When amorphous 87HfO2–13ZrO2 (mol%) is calculated with r2SCAN+rVV10 (remark: a learned potential made the glass), the density is 8.921 g/cm³, the Young's modulus is 149 GPa, the mean coordination of the cations is 6.47, the mean bond length is 2.113 Å and the formation energy is -3.71 eV/atom.